First-principles data

- the gas-phase ion-pair formation e⁻ + MoBr2(CO) → MoBr2⁻ + CO⁺ + e⁻: B2GP-PLYP-D3(BJ)//ωB97X-D3(BJ) (remark: not checked against measurements) 0 K thermochemical threshold energy 12.59 eV